At the r2SCAN meta-GGA level, Zr6GaBi (#200) shows a bare intraband plasma frequency ħω_p of 3.47 eV, a lowest-energy plasmon of 16.38 eV, a plasmonic quality factor −ε1/ε2 at 633 nm of 0.13, an opaque-surface solar absorptance α_sol of 38 %, a visible transmittance T_vis at a film thickness of 10 nm of 23 % and an interband ε2 averaged over 800–2500 nm of 47.
At the r2SCAN meta-GGA level, CaCu4Si3 (#123) shows a bare intraband plasma frequency ħω_p of 6.12 eV, an unscreened plasma energy (minimum over polarisation directions) of 5.57 eV, a lowest-energy plasmon of 16.01 eV, a plasmonic quality factor −ε1/ε2 at 633 nm of 1.3, an opaque-surface solar absorptance α_sol of 34 % and a visible transmittance T_vis at a film thickness of 10 nm of 55 %.
At the r2SCAN meta-GGA level, Ca2Pd3Ga4Ge (#115) shows a bare intraband plasma frequency ħω_p of 4.99 eV, an unscreened plasma energy (minimum over polarisation directions) of 2.90 eV, a lowest-energy plasmon of 13.06 eV, a plasmonic quality factor −ε1/ε2 at 633 nm of 0.65, an opaque-surface solar absorptance α_sol of 31 % and a visible transmittance T_vis at a film thickness of 10 nm of 31 %.
At the r2SCAN meta-GGA level, Fe2IrZn (#123) shows a bare intraband plasma frequency ħω_p of 5.51 eV, an unscreened plasma energy (minimum over polarisation directions) of 4.82 eV, a lowest-energy plasmon of 16.21 eV, a plasmonic quality factor −ε1/ε2 at 633 nm of 0.32, an opaque-surface solar absorptance α_sol of 36 % and a visible transmittance T_vis at a film thickness of 10 nm of 19 %.
At the r2SCAN meta-GGA level, CuGaAl2 (#63) shows a bare intraband plasma frequency ħω_p of 8.36 eV, an unscreened plasma energy (minimum over polarisation directions) of 7.18 eV, a lowest-energy plasmon of 14.93 eV, a plasmonic quality factor −ε1/ε2 at 633 nm of 0.95, an opaque-surface solar absorptance α_sol of 19 % and a visible transmittance T_vis at a film thickness of 10 nm of 10 %.
According to r2SCAN meta-GGA, BaPd5Si3 (#63) has a bare intraband plasma frequency ħω_p of 3.24 eV, an unscreened plasma energy (minimum over polarisation directions) of 2.92 eV, a lowest-energy plasmon of 15.09 eV, a plasmonic quality factor −ε1/ε2 at 633 nm of 0.23, an opaque-surface solar absorptance α_sol of 42 % and a visible transmittance T_vis at a film thickness of 10 nm of 30 %.
At the r2SCAN meta-GGA level, NiCuZn (#15) shows a bare intraband plasma frequency ħω_p of 6.50 eV, an unscreened plasma energy (minimum over polarisation directions) of 5.47 eV, a lowest-energy plasmon of 11.29 eV, a plasmonic quality factor −ε1/ε2 at 633 nm of 0.44, an opaque-surface solar absorptance α_sol of 33 % and a visible transmittance T_vis at a film thickness of 10 nm of 26 %.
According to r2SCAN meta-GGA, Co5Ir (Cmmm) has a bare intraband plasma frequency ħω_p of 6.50 eV, an unscreened plasma energy (minimum over polarisation directions) of 6.23 eV, a lowest-energy plasmon of 21.77 eV, a plasmonic quality factor −ε1/ε2 at 633 nm of 0.31, an opaque-surface solar absorptance α_sol of 31 % and a visible transmittance T_vis at a film thickness of 10 nm of 18 %.
According to r2SCAN meta-GGA, Mg5Ni6Si (#71) has a bare intraband plasma frequency ħω_p of 5.30 eV, an unscreened plasma energy (minimum over polarisation directions) of 5.02 eV, a lowest-energy plasmon of 15.11 eV, a plasmonic quality factor −ε1/ε2 at 633 nm of 0.39, an opaque-surface solar absorptance α_sol of 37 % and a visible transmittance T_vis at a film thickness of 10 nm of 37 %.
At the r2SCAN meta-GGA level, Cu3SnS4 (#215) shows a bare intraband plasma frequency ħω_p of 2.96 eV, a lowest-energy plasmon of 1.26 eV, a spectral width of the transmission window above the plasmon of 0.00 eV, an opaque-surface solar absorptance α_sol of 70 %, a visible transmittance T_vis at a film thickness of 10 nm of 71 % and an interband ε2 averaged over 800–2500 nm of 3.7.
At the r2SCAN meta-GGA level, AuSbS (P213) shows a bare intraband plasma frequency ħω_p of 3.07 eV, a lowest-energy plasmon of 16.62 eV, a plasmonic quality factor −ε1/ε2 at 633 nm of 0.07, an opaque-surface solar absorptance α_sol of 48 %, a visible transmittance T_vis at a film thickness of 10 nm of 36 % and an interband ε2 averaged over 800–2500 nm of 28.
At the r²SCAN+rVV10 level, Ba4AsOTe (#63) shows a bare intraband plasma frequency ħω_p of 2.03 eV, an unscreened plasma energy (minimum over polarisation directions) of 1.48 eV, a lowest-energy plasmon of 1.34 eV, a spectral width of the transmission window above the plasmon of 0.00 eV, an opaque-surface solar absorptance α_sol of 74 % and a visible transmittance T_vis at a film thickness of 10 nm of 68 %.
According to r2SCAN meta-GGA, Sc2BiP (#166) has a bare intraband plasma frequency ħω_p of 3.11 eV, an unscreened plasma energy (minimum over polarisation directions) of 2.33 eV, a lowest-energy plasmon of 16.32 eV, an opaque-surface solar absorptance α_sol of 56 %, a visible transmittance T_vis at a film thickness of 10 nm of 30 % and a hyperbolic bandwidth of 0.00 eV.
According to r2SCAN meta-GGA, Mg3RhAg2 (#164) has a bare intraband plasma frequency ħω_p of 5.90 eV, an unscreened plasma energy (minimum over polarisation directions) of 5.35 eV, a lowest-energy plasmon of 10.16 eV, a plasmonic quality factor −ε1/ε2 at 633 nm of 1.0, an opaque-surface solar absorptance α_sol of 25 % and a visible transmittance T_vis at a film thickness of 10 nm of 34 %.
At the r2SCAN meta-GGA level, RhPtAuIn (F-43m) shows a bare intraband plasma frequency ħω_p of 5.09 eV, a plasmonic quality factor −ε1/ε2 at 633 nm of 0.15, an opaque-surface solar absorptance α_sol of 41 %, a visible transmittance T_vis at a film thickness of 10 nm of 26 % and an interband ε2 averaged over 800–2500 nm of 30.
According to r2SCAN meta-GGA, Pd6GeSi2 (#189) has a bare intraband plasma frequency ħω_p of 4.74 eV, an unscreened plasma energy (minimum over polarisation directions) of 4.32 eV, a lowest-energy plasmon of 16.06 eV, an opaque-surface solar absorptance α_sol of 45 %, a visible transmittance T_vis at a film thickness of 10 nm of 19 % and a hyperbolic bandwidth of 0.00 eV.